First-principles data

Q: What does r²SCAN give for rhombohedral NbVRu3Ge2 (R3m) (1 + 1 superlattice) (remark: doubtful: the cells may differ in a second way, such as a distortion that only some of them made, so their differences needn't come from the stated change)?
A: The average nearest-neighbor distance around V (CN = 11) is 2.729 Å and the average nearest-neighbor distance around Nb (CN = 11) is 2.795 Å.